Relaxed structures from a DFT study of a free-standing 0.45 nm diameter [100] nanowire of PdSi (Pnma); 6 atoms per repeat

They can include metastable forms, forms that only their symmetry keeps from distorting, and reference structures, such as a clean host or a free molecule. Many lattices were held, and may come from another functional.

A wire (3 Pd and 3 Si atoms), relaxed in PBEsol:
6
Lattice="5.5894 0 0 0 15.2 0 0 -7.6 13.1636" pbc="T F F"
Pd 5.142 2.207 5.496
Si 3.814 3.975 6.001
Si 1.658 2.826 6.168
Si 2.179 5.559 6.583
Pd 0.213 4.404 7.116
Pd 2.826 3.828 8.127

A wire (3 Pd and 3 Si atoms), relaxed in r2SCAN:
6
Lattice="5.5894 0 0 0 15.2 0 0 -7.6 13.1636" pbc="T F F"
Pd 5.161 2.228 5.418
Si 3.795 3.937 6.026
Si 1.641 2.882 6.14
Si 2.211 5.538 6.613
Pd 0.189 4.432 7.128
Pd 2.804 3.783 8.165
